ωB97M-V/C-PCM//B3LYP-D4 run on splitting of Si(CH₃)(OH)₂–OSiH₃ (a cluster mimicking low-k organosilica) at the Si–O bond by HF₂⁻ under aqueous conditions, extra explicit waters: 6, etchant: 1 M, mechanism: associative (remark: this method missed its lab check; the change with temperature is unreliable) finished: log10 of the reaction rate per bond in 1/s from the Eyring equation at 80 °C with 1 M etchant = 1.0
DLPNO-CCSD(T)/CBS//B3LYP-D4 plus ωB97M-V/SMD solvation run on breaking of the silicon-silicon bond in Si(SiH₃)₂(OH)-SiH₃ (a molecular model of silicon) by NH₃ under aqueous conditions, extra explicit waters: 3, etchant: 1 M, mechanism: associative (remark: this method missed its lab check; the change with temperature is unreliable; rough, as its top isn't a saddle) finished: log10 of the reaction rate per bond in 1/s from the Eyring equation at 80 °C with 1 M etchant = -8.1
ωB97M-V/C-PCM//B3LYP-D4 run on Si–N bond cleavage in SiF₃-N(CH₃)SiH₃ (a cluster model of SiCN) by HF₂⁻ in aqueous solution, extra explicit waters: 3, etchant: 1 M, mechanism: associative (remark: this method missed its lab check; the change with temperature is unreliable; ωB97M-V's Si-N barriers are far below those from measured etch rates) finished: log10 of the reaction rate per bond in 1/s from the Eyring equation at 80 °C with 1 M etchant = 6.5
ωB97M-V/C-PCM//B3LYP-D4 run on Sn–O bond cleavage in Sn(OH)₃-OSn(OH)₃ (a cluster model of SnO₂) by HF₂⁻ in aqueous solution, with 4 extra explicit water molecules and 1 M etchant, route where the new group first attaches to the metal (remark: this method missed its lab check; the change with temperature is unreliable; the metal has fewer neighbors than in many solids, so may react far more easily than its film; the metal may hold too few waters; ωB97M-V's barriers on metals are below measured ones; forms with a further bridge, which can be much lower, were left out) finished: log10 of the reaction rate per bond in 1/s from the Eyring equation at 80 °C with 1 M etchant = 5.5
ωB97M-V/C-PCM//B3LYP-D4 run on aqueous Si-N bond-breaking etch reaction between two HF molecules and the Si(NHSiH₃)(NH₂)₂-NHSiH₃ cluster model of SiN_x, with 3 extra water molecules treated explicitly, 1 mol L⁻¹ preassembled etchant, via an associative pathway (remark: this method missed its lab check; the change with temperature is unreliable; probably overstates the barrier, as another protonated group would leave first; ωB97M-V's Si-N barriers are far below those from measured etch rates) finished: log₁₀(k_TST/s⁻¹) per bond (80 °C, [preassociated etchant] = 1 M) = 6.2
ωB97M-V/C-PCM//B3LYP-D4 run on cleavage by aqueous H₃PO₄ of the Hf–N bond in a HfF₃-NHHf(OH)₃ cluster modeling the oxidized surface of hafnium nitride, with 3 extra explicit water molecules and 1 M etchant, route where the new group first attaches to the metal (remark: this method missed its lab check; the change with temperature is unreliable; the metal has fewer neighbors than in many solids, so may react far more easily than its film; the metal may hold too few waters; ωB97M-V's barriers on metals are below measured ones; forms with a further bridge, which can be much lower, were left out) finished: log10 of the reaction rate per bond in 1/s from the Eyring equation at 80 °C with 1 M etchant = 3.7, log10 of the reaction rate per bond in 1/s from the Eyring equation at 160 °C with 1 M etchant = 5.4
ωB97M-V/C-PCM//B3LYP-D4 run on the aqueous cleavage of the Si-N bond of Si(NH2)(OH)2-NHSiH3 (a cluster model of silicon nitride) by F⁻ with NH4⁺, 3 further explicit waters, etchant at 1 mol/L, its parts already together, associative path (remark: this method missed its lab check; the change with temperature is unreliable; probably overstates the barrier, as another protonated group would leave first; ωB97M-V's Si-N barriers are far below those from measured etch rates) finished: log₁₀(k_TST/s⁻¹) per bond (80 °C, [preassociated etchant] = 1 M) = 2.8
LC-ωPBE-D3(BJ)/SMD//B3LYP-D4 run on aqueous cleavage of the Si-O bond of Si(OH)₃-OB(OH)₂ (a cluster model of borosilicate glass) by HF with H₃PO₄, with 3 extra water molecules treated explicitly, 1 mol L⁻¹ preassembled etchant, via an associative pathway (remark: this method missed its lab check; the change with temperature is unreliable) finished: log₁₀(k_TST/s⁻¹) per bond (80 °C, [preassociated etchant] = 1 M) = 1.3, log₁₀(k_TST/s⁻¹) per bond (160 °C, [preassociated etchant] = 1 M) = 1.4
r2SCAN-D4/SMD//B3LYP-D4 run on the aqueous cleavage of the Zr-O bond of Zr(OH)3-OZr(OH)3 (a cluster model of ZrO2) by H3PO4, 2 further explicit waters, etchant at 1 mol/L, a path on which the metal first binds the new group (remark: this method missed its lab check; the change with temperature is unreliable; another path, with a much lower barrier, may be taken instead; the metal has fewer neighbors than in many solids, so may react far more easily than its film; the metal may hold too few waters; ωB97M-V's barriers on metals are below measured ones; forms with a further bridge, which can be much lower, were left out) finished: log10 of the reaction rate per bond in 1/s from the Eyring equation at 80 °C with 1 M etchant = 6.3, log10 of the reaction rate per bond in 1/s from the Eyring equation at 160 °C with 1 M etchant = 7.5
PBE0-D3(BJ)/SMD//B3LYP-D4 run on aqueous cleavage of the Si-O bond of SiF-O at a bridgehead of the cage Si(OSiH2O)3SiH (a cluster model of SiO2) by HF with H3O⁺, with 3 extra water molecules treated explicitly, 1 mol L⁻¹ preassembled etchant, via an associative pathway (remark: this method missed its lab check; the change with temperature is unreliable) finished: log₁₀(k_TST/s⁻¹) per bond (80 °C, [preassociated etchant] = 1 M) = 0.4
ωB97M-V/C-PCM//B3LYP-D4 run on the aqueous cleavage of the Si-Si bond of SiH2(OH)-SiH3 (a cluster model of silicon) by water (helped by H3PO4), 3 further explicit waters, etchant at 1 mol/L, direct path with no adduct (remark: this method missed its lab check; the change with temperature is unreliable) finished: log10 of the reaction rate per bond in 1/s from the Eyring equation at 80 °C with 1 M etchant = -6.3, log10 of the reaction rate per bond in 1/s from the Eyring equation at 160 °C with 1 M etchant = -4.6
r2SCAN-D4/SMD//B3LYP-D4 run on breaking of the Si-N bond of the SiN_x model cluster Si(NH₂)₂(OH)-N(SiH₃)₂ by the H₃PO₄/H₃O⁺ pair in water, with 3 extra water molecules treated explicitly, 1 mol L⁻¹ preassembled etchant, via an associative pathway (remark: this method missed its lab check; the change with temperature is unreliable; probably overstates the barrier, as another protonated group would leave first; ωB97M-V's Si-N barriers are far below those from measured etch rates) finished: log₁₀(k_TST/s⁻¹) per bond (80 °C, [preassociated etchant] = 1 M) = 7.5, log₁₀(k_TST/s⁻¹) per bond (160 °C, [preassociated etchant] = 1 M) = 8.4
ωB97M-V/C-PCM//B3LYP-D4 run on GeH(SiH₃)(OH)–SiH₃ + H2O (aqueous Ge–Si cleavage assisted by NH₃, SiGe cluster model), extra explicit waters: 3, etchant: 1 M, mechanism: associative (remark: this method missed its lab check; the change with temperature is unreliable; ωB97M-V's barriers for Ge and SiGe are far above those from measured etch rates) finished: log10 of the reaction rate per bond in 1/s from the Eyring equation at 80 °C with 1 M etchant = -7.6
r2SCAN-D4/SMD//B3LYP-D4 run on wet chemical oxidation of the Ge-Si bond in SiGe (cluster model Ge(OH)₃-SiH₃) by ClO⁻ in water, stepwise oxidation mechanism, 3 additional explicit waters, etchant concentration 1 mol/L (remark: this method missed its lab check; the change with temperature is unreliable; only the oxidant's O transfer was searched, and its Cl transfer may be much faster; ωB97M-V's barriers for Ge and SiGe are far above those from measured etch rates) finished: log10 of the reaction rate per bond in 1/s from the Eyring equation at 80 °C with 1 M etchant = 6.9
ωB97M-V/C-PCM//B3LYP-D4 run on the aqueous oxidation of the Si-Si bond of SiHF-Si on an edge of a ten-atom cage cut from silicon and capped with H, as on a (100) face (a cluster model of silicon) by H2O2 with NH3, 3 further explicit waters, etchant at 1 mol/L, its parts already together, multistep oxidation (remark: this method missed its lab check; the change with temperature is unreliable) finished: log₁₀(k_TST/s⁻¹) per bond (80 °C, [preassociated etchant] = 1 M) = 6.8
PBE0-D3(BJ)/SMD//B3LYP-D4 run on HO₂⁻ attack on the Ti-N bond of Ti(OH)₃-NHTi(OH)₃ in water, with the O-O bond of HO₂⁻ kept intact (cluster model of an oxidised Ti nitride surface), with 3 extra explicit water molecules and 1 M etchant, route where the new group first attaches to the metal (remark: this method missed its lab check; the change with temperature is unreliable; the metal has fewer neighbors than in many solids, so may react far more easily than its film; the metal may hold too few waters; ωB97M-V's barriers on metals are below measured ones; forms with a further bridge, which can be much lower, were left out) finished: log10 of the reaction rate per bond in 1/s from the Eyring equation at 80 °C with 1 M etchant = 9.5